Within r2SCAN, In5PdIr4 (space group P4/mmm, #123) is found to have a calculated band-gap energy (incl. SOC) of 0.00 eV.

Within r²SCAN+rVV10, GaAuTe2 (space group Ibam, #72) is found to have a calculated band-gap energy (incl. SOC) of 0.00 eV.

Within HSE06, Ni2NbTe2Se (space group P21/m, #11) is found to have a calculated band-gap energy (incl. SOC) of 0.00 eV.

Within r²SCAN+rVV10, Ba2AuGa (space group R3m) is found to have a calculated band-gap energy (incl. SOC) of 0.00 eV.

AuCuMg4 (space group I422, #97) was studied in r2SCAN, where its calculated band-gap energy (incl. SOC) equals 0.00 eV.

SnPt2Mg3 (space group Pmc21, #26) was studied in r2SCAN, where its calculated band-gap energy (incl. SOC) equals 0.00 eV.

Within r2SCAN, OsSc3O (space group Cmcm, #63) is found to have a calculated band-gap energy (incl. SOC) of 0.00 eV.

Within r2SCAN, ZrPuAs2 (space group R-3m, #166) is found to have a calculated band-gap energy (incl. SOC) of 0.00 eV.

IrNi6Co5 (space group Immm, #71) was studied in r2SCAN, where its calculated band-gap energy (incl. SOC) equals 0.00 eV.

Y6PtBi2 (space group P-62m) was studied in r²SCAN+rVV10, where its calculated band-gap energy (incl. SOC) equals 0.00 eV.

La3Pt2Sn7 (space group Cmmm) was studied in r2SCAN, where its calculated band-gap energy (incl. SOC) equals 0.00 eV.

Within r²SCAN+rVV10, IrLa2Br (space group R-3m, #166) is found to have a calculated band-gap energy (incl. SOC) of 0.00 eV.